{"formula": "MgVO3", "sg": "P-1, no. 2", "xc": "r²SCAN+U", "magnitude of the V quadrupole coupling constant [MHz]": 4.76, "frequency of the uppermost V NQR line [MHz]": 0.989}
{"formula": "a-Te-Sb (11 at.% Sb, balance Te)", "xc": "DFT-r2SCAN", "ε(0)": 38.294}
{"formula": "scheelite-type YVO4", "sg": "I41/a, no. 88", "case": "molybdenum at the vanadium position, growth conditions giving the lowest defect formation energy", "xc": "r²SCAN with HSE06 band edges", "remark": "further charges may be stable", "defect formation energy with EF halfway between the VBM and CBM [eV]": -1.10}
{"formula": "FeRh3Zn2", "sg": "P4/mmm, no. 123", "xc": "r²SCAN+SOC", "local orbital moment on Fe for spin quantisation along the c axis [μ_B]": 0.059, "Fe orbital moment for magnetization along the a axis [μ_B]": 0.057}
{"formula": "CaYCo4Ge4", "sg": "P4/mmm", "xc": "r²SCAN+SOC", "local orbital moment on Co for spin quantisation along the c axis [μ_B]": 0.055, "Co orbital moment for magnetization along the a axis [μ_B]": 0.054}
{"formula": "ZnSb2", "sg": "P21/c, no. 14", "case": "p-type carriers", "xc": "r²SCAN+SOC", "remark": "The undoped crystal's own electrons and holes change the coefficient by 10 μV/K or more up to 10¹⁸ per cm³ at 600 K and up to 10¹⁹ at 900 K, and the second set's often at heavier doping and lower temperature too. Those values hang on the gap, and on giving electrons and holes the same relaxation time. r2SCAN usually makes a gap too narrow. HSE06 gives these bands a gap of 0.80 eV", "absolute Seebeck coefficient S(T = 300 K) at doping level N = 1e+21 cm⁻³ [μV K⁻¹]": 18}
{"formula": "Ni3Ir", "sg": "Pnma, no. 62", "xc": "DFT-r2SCAN", "Vzz at the Ir nucleus [×10²¹ V/m²]": -2.25, "EFG asymmetry parameter η at the Ir site": 0.34, "magnitude of the Ir quadrupole coupling constant [MHz]": 44.5, "frequency of the uppermost Ir NQR line [MHz]": 22.7}
{"formula": "AgBiVO5", "sg": "P-1, no. 2", "xc": "r²SCAN shifted to the HSE06 gap", "α at 589 nm (direct transitions only) [per μm]": 48}